First-principles data

The etch step (*Ge)2(*GeH)Ge(NH2) + HF(g) → (*Ge)2GeF(NH2) + *GeH2 (HF breaking the Ge-Ge dimer bond) on germanium (100) surface in the 2×1 reconstruction with one hydrogen atom at each end of every dimer (periodic slab with a lateral area of 1.28 nm²) was studied in r2SCAN+rVV10, where its length of the new Ge-F bond in the product equals 1.78 Å and its length of the new Ge-H bond in the product equals 1.52 Å.